DFT results

With PBEsol, we obtain for the (100) surface of magnesium rhodium silicide (Mg<sub>2</sub>Rh<sub>2</sub>Si) (P4/mbm) (6.1 Å film) a surface energy of 1.98 J/m².
Calculations on the (10-10) surface of TiPd<sub>2</sub>In intermetallic (P6<sub>3</sub>/mmc) (3.8 Å film) with PBEsol yield a surface energy of 1.88 J/m².
With r²SCAN+D3(BJ), we obtain for the (110) surface of AgLa<sub>2</sub>OP<sub>2</sub> (C2/m) (4.0 Å film) a surface energy of 1.01 J/m².
Calculations on the (100) surface of europium carbide (EuC<sub>2</sub>) (I4/mmm) (7.6 Å film) with HISS (remark: doubtful: it includes the strain energy of another functional's geometry) yield a surface energy of 0.86 J/m².
With r2SCAN, we obtain for the (010) surface of titanium ruthenium phosphide (TiRu<sub>3</sub>P<sub>2</sub>) (Pmc2<sub>1</sub>) (6.8 Å film) a surface energy of 2.33 J/m².
Calculations on the (001) surface of titanium tungsten silicide (TiWSi) (Pnma) (8.0 Å film) with r²SCAN+SOC yield a surface energy of 2.65 J/m².
With r2SCAN, we obtain for the (010) surface of HLiNd<sub>2</sub>O<sub>3</sub> (Immm) (3.6 Å film) a surface energy of 0.95 J/m².
With r2SCAN, we obtain for the (100) surface of calcium magnesium phosphide (CaMgP) (I4/mmm) (8.2 Å film) a surface energy of 0.97 J/m².
With BEEF-vdW, we obtain for the (010) surface of LaCo<sub>2</sub>Ga<sub>5</sub> intermetallic (Immm) (17.1 Å film) (remark: doubtful: it includes the strain energy of another functional's geometry) a surface energy of 1.20 J/m².
Calculations on the (100) surface of GaIn<sub>4</sub>SeTe<sub>4</sub> (Imm2) (6.4 Å film) with r2SCAN yield a surface energy of 0.36 J/m².
With PBEsol, we obtain for the (101) surface of copper aluminum selenide (CuAl<sub>2</sub>Se<sub>4</sub>) (I-42m) (9.5 Å film) a surface energy of 0.62 J/m².
With r²SCAN+SOC, we obtain for the (110) surface of L21 AlPd<sub>2</sub>Sc (6.7 Å film) (remark: doubtful: it includes the strain energy of another functional's geometry) a surface energy of 1.37 J/m².
Calculations on the (010) surface of CaScNi2Al4 (Amm2) (10.0 Å film) with HSE06 (remark: doubtful: it includes the strain energy of another functional's geometry) yield a surface energy of 1.59 J/m².
With r2SCAN, we obtain for the (100) surface of ZrIrPtZn (I-4m2) (8.2 Å film) a surface energy of 2.21 J/m².
Calculations on the (110) surface of cubic AsB (11.8 Å film) with PBEsol yield a surface energy of 1.70 J/m².
With r2SCAN, we obtain for the (001) surface of wolframite-type MgMoO<sub>4</sub> (4.9 Å film) a surface energy of 0.74 J/m².
With r²SCAN+D3(BJ), we obtain for the (100) surface of palladium zinc silicide (Pd<sub>5</sub>Zn<sub>2</sub>Si) (Pbam) (10.7 Å film) (remark: doubtful: it includes the strain energy of another functional's geometry) a surface energy of 1.89 J/m².
Calculations on the (001) surface of FePt<sub>2</sub> intermetallic (I4/mmm) (11.3 Å film) with HSE06 (remark: doubtful: it includes the strain energy of another functional's geometry) yield a surface energy of 1.44 J/m².
With LDA, we obtain for the (110) surface of scandium sulfide (Sc<sub>6</sub>S<sub>5</sub>) (C2/m) (15.5 Å film) (remark: doubtful: it includes the strain energy of another functional's geometry) a surface energy of 1.43 J/m².
Calculations on the (11-20) surface of hafnium titanium vanadium nitride (HfTiV<sub>2</sub>N<sub>4</sub>) (R3m) (6.0 Å film) with r²SCAN+SOC (remark: doubtful: it includes the strain energy of another functional's geometry) yield a surface energy of 2.39 J/m².
With PET-OMat-S (machine-learned potential), we obtain for the (110) surface of W<sub>8</sub>Mo intermetallic (I4/mmm) (13.4 Å film) a surface energy of 3.17 J/m².
With LDA, we obtain for the (100) surface of aluminum sulfide (Al<sub>2</sub>S<sub>3</sub>) (C2/m) (14.9 Å film) a surface energy of 0.41 J/m².
Calculations on the (010) surface of CoPS (P2<sub>1</sub>/c) (13.4 Å film) with SevenNet-l3i5 (machine-learned potential) yield a surface energy of 0.90 J/m².
With HSEsol, we obtain for the (110) surface of TiV<sub>2</sub> intermetallic (I4/mmm) (6.4 Å film) (remark: doubtful: it includes the strain energy of another functional's geometry) a surface energy of 2.62 J/m².
Calculations on the (100) surface of barium titanium nickel arsenide (BaTiNiAs<sub>2</sub>) (I-4m2) (10.0 Å film) with PET-OMat-S (machine-learned potential) yield a surface energy of 1.02 J/m².
With PBEsol, we obtain for the (11-20) surface of titanium niobium nitride (TiNb<sub>2</sub>N<sub>3</sub>) (P-6m2) (7.3 Å film) a surface energy of 3.00 J/m².
With vdW-DF2, we obtain for the (0001) surface of Pt<sub>3</sub>Sn intermetallic (P6<sub>3</sub>/mmc) (6.9 Å film) (remark: doubtful: it includes the strain energy of another functional's geometry) a surface energy of 0.54 J/m².
Calculations on the (010) surface of In3Ga2PAs4 (Cm) (8.3 Å film) with r²SCAN+rVV10 (remark: doubtful: it includes the strain energy of another functional's geometry) yield a surface energy of 0.74 J/m².
With HSE06, we obtain for the (110) surface of Ba2Nb2O7 (C2/m) (6.2 Å film) a surface energy of 0.44 J/m².
With r2SCAN, we obtain for the (010) surface of LaPdCuSn<sub>2</sub> intermetallic (P2<sub>1</sub>/m) (8.9 Å film) a surface energy of 1.05 J/m².
Calculations on the (11-20) surface of BrF<sub>2</sub>Rb (R-3m) (9.1 Å film) with HSE06 yield a surface energy of 0.12 J/m².
Calculations on the (100) surface of Mn<sub>3</sub>Ga<sub>2</sub>Al intermetallic (Cmmm) (7.6 Å film) with PET-OMat-S (machine-learned potential) yield a surface energy of 1.49 J/m².